formula & space group & functional & remark & result \\
\hline
LiMnVS3 & R3c, No. 161 & DFT (r2SCAN) & - & highest magnetic moment on any atom 4.04 μ_B; saturation magnetization 0.00 T; abs(P(EF)) 0.0 %; energetic preference for ferromagnetism over the lowest-lying alternative ordering -4 meV per magnetic atom \\
Ca2InRuO6 & C2/m, No. 12 & DFT (r2SCAN) & - & highest magnetic moment on any atom 1.59 μ_B; saturation magnetization 0.00 T; energetic preference for ferromagnetism over the lowest-lying alternative ordering -19 meV per magnetic atom \\
Na2CrF4 & P21/c & r²SCAN+U & the magnetic order is undecided & highest magnetic moment on any atom 3.09 μ_B; saturation magnetization 0.53 T; energetic preference for ferromagnetism over the lowest-lying alternative ordering 1 meV per magnetic atom \\
Ba2Fe6O11 & R3, No. 146 & r²SCAN+U & - & highest magnetic moment on any atom 3.96 μ_B; saturation magnetization 0.00 T; energetic preference for ferromagnetism over the lowest-lying alternative ordering -301 meV per magnetic atom \\
NbMn3B4 & Pm & DFT (r2SCAN) & - & highest magnetic moment on any atom 2.67 μ_B; saturation magnetization 1.13 T; abs(P(EF)) 3 %; energetic preference for ferromagnetism over the lowest-lying alternative ordering 29.9 meV per magnetic atom \\
KNiRuO4 & P21/m, No. 11 & r²SCAN+U & the magnetic order is undecided & highest magnetic moment on any atom 1.56 μ_B; saturation magnetization 0.12 T; abs(P(EF)) 100 %; energetic preference for ferromagnetism over the lowest-lying alternative ordering -118.4 meV per magnetic atom \\
NaSrFeF6 & P212121, No. 19 & DFT (r2SCAN) & the magnetic order is undecided & highest magnetic moment on any atom 4.02 μ_B; saturation magnetization 0.45 T; energetic preference for ferromagnetism over the lowest-lying alternative ordering 0.0 meV per magnetic atom \\
Li4NiFe3O8 & C2, No. 5 & DFT (r2SCAN) & - & highest magnetic moment on any atom 3.86 μ_B; energetic preference for ferromagnetism over the lowest-lying alternative ordering -97 meV per magnetic atom \\